When gaseous SnMe3(CF3) (name: trimethyl(trifluoromethyl)tin) is calculated with G0W0@ωB97X-D3(BJ)//ωB97X-D3(BJ) (remark: not checked against measurements), the IE of occupied level 8, numbered from the top with degenerate levels merged is 15.1 eV, the IE of occupied level 9, numbered from the top with degenerate levels merged is 15.3 eV, the IE of occupied level 10, numbered from the top with degenerate levels merged is 16.2 eV, the IE of occupied level 11, numbered from the top with degenerate levels merged is 18.8 eV, the IE of occupied level 12, numbered from the top with degenerate levels merged is 19.3 eV and the IE of occupied level 13, numbered from the top with degenerate levels merged is 22.3 eV.